compound & space group & system & theory & remark & result \\
\hline
Cu & Fm-3m & free-standing 0.25 nm thick (110) film, 2 atomic layers & r2SCAN meta-GGA & not checked against measurements & energy ΔE above the bulk crystalline phase (T = 0 K) 0.937 eV atom⁻¹; surface excess energy based on nominal area at 0 K 1.66 J/m^2 \\
IrAl & Pm-3m & free-standing 3.14 nm thick (100) film, 21 atomic layers, both faces Al-terminated & PBEsol on rescaled r2SCAN geometries & not checked against measurements & E − E$_{bulk}$ per atom (0 K, μ of excess atoms set to that of metallic Al) 0.094 eV atom⁻¹; surface energy per nominal area at 0 K (excess atoms referenced to Al metal) 1.77 J/m^2 \\
Nb (niobium) & No. 229 & free-standing 0.47 nm thick (110) film, 2-atomic-layer-thick film & r2SCAN meta-GGA & not checked against measurements & energy ΔE above the bulk crystalline phase (T = 0 K) 1.082 eV atom⁻¹; surface excess energy based on nominal area at 0 K 2.22 J/m^2 \\
ZrN (zirconium nitride) & No. 225 & free-standing 0.62 nm diameter [111] nanowire, 20-atom Zr$_{10}$N$_{10}$ repeat unit & RPBE on rescaled r2SCAN geometries & not checked against measurements & energy ΔE above the bulk crystalline phase (T = 0 K) 1.095 eV atom⁻¹; surface excess energy based on nominal area at 0 K 2.23 J/m^2 \\
Rh (rhodium) & No. 225 & free-standing 0.56 nm diameter [111] nanowire, 12 atoms per unit cell & r2SCAN meta-GGA & not checked against measurements; magnetic here, unlike the bulk, perhaps spuriously & energy ΔE above the bulk crystalline phase (T = 0 K) 1.624 eV atom⁻¹; surface excess energy based on nominal area at 0 K 2.67 J/m^2 \\
CuAl$_2$ (copper dialuminide) & No. 140 & free-standing 1.72 nm diameter [001] nanowire, 78-atom Al$_{52}$Cu$_{26}$ repeat unit & PBEsol on rescaled r2SCAN geometries & not checked against measurements & energy ΔE above the bulk crystalline phase (T = 0 K) 0.311 eV atom⁻¹; surface excess energy based on nominal area at 0 K 1.49 J/m^2 \\
Mo (molybdenum) & No. 229 & free-standing 0.46 nm thick (111) film, 5-atomic-layer-thick film & PBEsol on rescaled r2SCAN geometries & not checked against measurements & energy ΔE above the bulk crystalline phase (T = 0 K) 1.407 eV atom⁻¹; surface excess energy based on nominal area at 0 K 3.32 J/m^2 \\
RhAl (rhodium aluminide) & No. 221 & free-standing 1.47 nm thick (110) film, 7-atomic-layer-thick film & r2SCAN meta-GGA & not checked against measurements & energy ΔE above the bulk crystalline phase (T = 0 K) 0.220 eV atom⁻¹; surface excess energy based on nominal area at 0 K 1.97 J/m^2 \\
CoSi$_2$ (cobalt disilicide) & No. 225 & free-standing 2.45 nm thick (111) film, 24-atomic-layer slab, Si-terminated on both sides, unrelaxed spacing of 0.77 Å to the subsurface Co layer & PBEsol on rescaled r2SCAN geometries & not checked against measurements & energy ΔE above the bulk crystalline phase (T = 0 K) 0.110 eV atom⁻¹; surface excess energy based on nominal area at 0 K 1.73 J/m^2 \\
Al$_3$Sc (scandium trialuminide) & No. 221 & free-standing 0.46 nm diameter [111] nanowire, 7-atom Al$_5$Sc$_2$ repeat unit & PBEsol on rescaled r2SCAN geometries & not checked against measurements; partly reconstructed from the ideal cut & E − E$_{bulk}$ per atom (0 K, μ of excess atoms set to that of metallic Sc) 1.632 eV atom⁻¹; surface energy per nominal area at 0 K (excess atoms referenced to Sc metal) 1.79 J/m^2 \\
RuSi (ruthenium monosilicide) & No. 221 & free-standing 0.48 nm diameter [110] nanowire, 6-atom Ru$_3$Si$_3$ repeat unit & r2SCAN meta-GGA & not checked against measurements & energy ΔE above the bulk crystalline phase (T = 0 K) 1.614 eV atom⁻¹; surface excess energy based on nominal area at 0 K 2.50 J/m^2 \\
PtAl & P213 & free-standing 1.46 nm diameter [111] nanowire, 98 atoms per repeat, as Al49Pt49 & PBEsol on rescaled r2SCAN geometries & not checked against measurements & energy ΔE above the bulk crystalline phase (T = 0 K) 0.537 eV atom⁻¹; surface excess energy based on nominal area at 0 K 2.18 J/m^2 \\